Crystal & Space group & System & Functional & Remark & Result \\
\hline
Ag$_2$SiSeTe$_2$ & Cmc2$_1$, orthorhombic & - & r2SCAN & - & hole mass (harmonic mean over directions) 0.586 m_e \\
vysotskite (PdS) & P42/m & Zr substituting for Pd (site 3 of 3), 1 in 16 & vdW-DF3-opt2 & - & computed gap between filled and empty levels 0.000 eV \\
Ge$_4$S$_2$SeTe & R3m, rhombohedral & point defect Ge$_\text{S}^{0}$ (site 1 of 2), 32-atom cell, from the pure elements & LDA & doubtful: it includes the strain energy of another functional's geometry & formation energy 1.8 eV \\
GaCrAg$_2$O$_4$ & C2/m, monoclinic & point defect Va$_\text{O}^{0}$ (next to 1 Ag and 3 Ga), 32-atom cell, from the pure elements & PBEsol & - & formation energy 3.8 eV \\
Sn$_3$PdLa$_4$ & Pmm2, orthorhombic & - & HSE06 & - & density of states within about 0.4 eV of the Fermi level 0.658 states/eV per atom \\
L12 PtNi3 & Pm-3m & Mn substituting for Ni, 1 in 24 & HSE06 & doubtful: the cell isn't fully relaxed & density of states within about 0.4 eV of the Fermi level 0.288 states/eV per atom; spin polarisation near the Fermi level -46.69 %; net spin moment of the cell 30.16 μB; largest spin moment on one atom 4.218 μB \\
Fe4ZnGa & C2/m & (110) surface, 10.5 Å film & PBEsol & - & density of states within about 0.2 eV of the Fermi level 0.763 states/eV per atom; spin polarisation near the Fermi level -32.21 % \\
Cd1 F6 K2 Na1 & I4/m & (100) slab, 9.0 Å slab & r2SCAN+SOC & - & work function 8.0 eV \\
(001)-oriented NbTi surface & P4/nmm, tetragonal & 19.3 Å film & r2SCAN & - & surface energy 1.6 J/m2 \\
Sn$_2$Au$_3$Ca$_2$ & C2/m, monoclinic & point defect Sn$_\text{Au}^{0}$ (11-fold site), 42-atom cell & r2SCAN & - & density of states within about 0.4 eV of the Fermi level 0.291 states/eV per atom \\
Cd$_3$ZnZr$_8$O$_2$ & P1, triclinic & - & r2SCAN & - & volume 19 Å³/atom \\
TaW2MoSe8 & P-6m2 & neutral W vacancy, 36-atom cell & r2SCAN+rVV10 & - & density of states within about 0.4 eV of the Fermi level 0.409 states/eV per atom \\